Computed values

Q: What does DFT (r2SCAN) give for Ca6Pd2Ga (Immm)?
A: The maximum ρλ over the transport axes is 46.9 ×10⁻¹⁶ Ω m² and the degree of transport spin polarisation is -13 %.